Calculated properties

DFT (PBEsol) predicts that MoGeO2 (R-3m) has a calculated VBM–CBM gap of 0.0 eV.